DFT results

| Crystal | Symmetry | Method | Average volume per atom [Å^3/atom] |
|---|---|---|---|
| scheelite-type sodium bismuth double tungstate | I-4 | r2SCAN+rVV10 | 13.0 |